## SrIrIn6 (Pmma)
r2SCAN results
absorption of a small sphere in water (400 to 700 nm): 15 μm²/μm³
absorption of a small sphere in water (700 to 1350 nm): 3.9 μm²/μm³

## Sr2InSn3 (Cm)
r2SCAN results
volume: 31.0 Å³ per atom

## Rb2AgLuF6 (Fm-3m)
r²SCAN + spin-orbit coupling results
valence spin splitting: 0.00 meV
valence spin splitting coefficient α: 0.00 eV Å
conduction spin splitting: 0.00 meV
conduction spin splitting coefficient α: 0.00 eV Å

## Li4Ta3NbO12 (R3)
r2SCAN results
electrons per atom (filled shells, Ta 5d): 2.3
band centre from the valence band top (filled shells, Ta 5d): -3.38 eV
electrons per atom (filled shells, Nb 4d): 2.5
band centre from the valence band top (filled shells, Nb 4d): -3.41 eV
electrons per atom (filled shells, O 2p): 5.0
band centre from the valence band top (filled shells, O 2p): -1.94 eV

## BaPdCuSb2 (P4/nmm)
r2SCAN results
resistivity times mean free path along worst axis: 34.2 ×10⁻¹⁶ Ω m²

## Rb2MnInI6 (P-1)
r²SCAN+U+rVV10 results
net moment: 0.00 μB per atom

## Ho7PtI12 (R-3)
r²SCAN+rVV10 results
hole mass (in the ab plane): 6.9 m_e
hole mass (along c): 4.3 m_e

## Ti3VN4 (Pm-3m)
r2SCAN results
states at the Fermi level per eV per atom of its element (Ti 3d): 0.49
states at the Fermi level per eV per atom of its element (V 3d): 0.44
states at the Fermi level per eV per atom of its element (N 2p): 0.093